DFT results

Al7Cu16Tm6 (Fm-3m) by DFT-r2SCAN -> r²SCAN fraction of the positive part of CTE(300 K) compensated by modes with γ_i < 0 0.00 %, r2SCAN full-QHA average linear CTE at 300 K 14.3 ×10⁻⁶ K⁻¹, r2SCAN-estimated thermal pressure coefficient αK_T at high temperature 4.47 MPa/K
rock salt BaO (Fm-3m) by DFT-r2SCAN -> r²SCAN fraction of the positive part of CTE(300 K) compensated by modes with γ_i < 0 0.00 %, r2SCAN full-QHA average linear CTE at 300 K 16.7 ×10⁻⁶ K⁻¹, average αK_T from 300 to 1000 K calculated with r²SCAN 3.51 MPa/K [expt.: linear thermal expansion coefficient 12.8 10⁻⁶/K (NaCl type, mean coefficient on heating, labelled alpha-1000)]
Ni3Co2Th (Cmmm) by DFT-r2SCAN -> r²SCAN fraction of the positive part of CTE(300 K) compensated by modes with γ_i < 0 0.00 %, r2SCAN full-QHA average linear CTE at 300 K 14.9 ×10⁻⁶ K⁻¹
Li2Rb2GeO4 (P-1) by DFT-r2SCAN -> r²SCAN fraction of the positive part of CTE(300 K) compensated by modes with γ_i < 0 0.00 %, Eα² at 300 K (Young's modulus E, mean linear CTE α from r2SCAN) 36.4 J/(m³ K²)